First-principles data

PBEsol+DMFT gives cubic Cu7LaO12 (#204) a max. long-lived d moment (PM state) of 0.160 μB and a maximum instantaneous local moment of a d shell of 0.984 μB.
PBEsol+DMFT gives a copper atom occupying a tin lattice site in LiNbO3-type zinc tin trioxide (#161) (1 in 8) a max. long-lived d moment (PM state) of 0.451 μB and a maximum instantaneous local moment of a d shell of 0.959 μB.
PBEsol+DMFT predicts that a neutral rhodium vacancy defect in tetragonal RhMnCaP2 (#119) (25-atom cell) has a max. long-lived d moment (PM state) of 0.669 μB and a maximum instantaneous local moment of a d shell of 2.024 μB.
PBEsol+DMFT gives neutral platinum on the tin site in tetragonal Sn2Pt9Co (#123) (24-atom cell) (remark: not the ground state) a max. long-lived d moment (PM state) of 1.849 μB and a maximum instantaneous local moment of a d shell of 2.014 μB.
PBEsol+DMFT predicts that the (10-10) facet of hexagonal Fe6Ge2P (#189) (5.5 Å film) has a max. long-lived d moment (PM state) of 2.320 μB and a maximum instantaneous local moment of a d shell of 2.597 μB.
PBEsol+DMFT predicts that the (111) facet of cubic Co6BSn2 (#225) (4.3 Å film) has a max. long-lived d moment (PM state) of 0.862 μB, a maximum instantaneous local moment of a d shell of 1.588 μB and a quasi-particle mass in units of the bare band mass of 2.743.
PBEsol+DMFT predicts that a film with its surfaces parallel to the (111) planes of Al2Ti6C (about 14 Å thick (on the ordered crystal's own axes), with Cd for the outermost Al) has a max. long-lived d moment (PM state) of 0.343 μB, a maximum instantaneous local moment of a d shell of 1.679 μB and a quasi-particle mass in units of the bare band mass of 1.254.
PBEsol+DMFT predicts that rhombohedral Co4RhIr3 (#160) has a max. long-lived d moment (PM state) of 1.092 μB, a maximum instantaneous local moment of a d shell of 1.744 μB and a quasi-particle mass in units of the bare band mass of 2.252.
PBEsol+DMFT predicts that a chromium atom occupying a lutetium lattice site in M-type lutetium orthotantalate (#15) (1 in 4) has a max. long-lived d moment (PM state) of 2.959 μB and a maximum instantaneous local moment of a d shell of 3.085 μB.
PBEsol+DMFT predicts that a niobium atom occupying a manganese lattice site in tetragonal manganese distannide (MnSn2) (#140) (1 in 8) has a max. long-lived d moment (PM state) of 3.087 μB and a maximum instantaneous local moment of a d shell of 3.339 μB.
PBEsol+DMFT predicts that rhombohedral Fe3VZr2 (#166) has a max. long-lived d moment (PM state) of 0.762 μB and a maximum instantaneous local moment of a d shell of 1.978 μB.
PBEsol+DMFT predicts that tetragonal Pd4Ni2CoSb (#123) has a max. long-lived d moment (PM state) of 1.872 μB and a maximum instantaneous local moment of a d shell of 1.977 μB.